Calculated properties

CoPtNi2 in P4/mmm by DFT-LDA → net magnetic moment μ 0.8 μ_B/atom